| formula | symmetry | case | measured | theory | result |
|---|---|---|---|---|---|
| rhombohedral Cd$_3$MgSeTe$_3$ | R3m | - | - | PBEsol | hole mass (harmonic mean over directions) 0.196 m_e; shear modulus (Hill average) 14.22 GPa; Young's modulus (Hill average) 38.34 GPa; elastic constant C11 65.88 GPa; elastic constant C12 32.82 GPa |
| hexagonal TeZn | P6$_4$22 | under biaxial strain of -3% in the (10$\bar{1}$0) plane, other dimensions fixed | unstrained TeZn (F-43m): hole mass = 0.65 m_e (298 K) | r2SCAN | hole mass (harmonic mean over directions) 0.218 m_e; energy relative to the unstrained cell 21.91 meV/atom; mean in-plane stress, positive in tension -4.698 GPa |
| Ruddlesden-Popper Sr2SnO4 | I4/mmm | at 3 GPa | - | PBEsol | hole mass (harmonic mean over directions) 1.293 m_e; median energy of the optical transitions 8.690 eV |
| monoclinic CdHgTe$_8$Zn$_6$ | Cm | uniaxial [010] strain of -1.5% | - | r2SCAN | hole mass (harmonic mean over directions) 0.274 m_e; energy relative to the unstrained cell 1.317 meV/atom; uniaxial stress, positive in tension -0.885 GPa |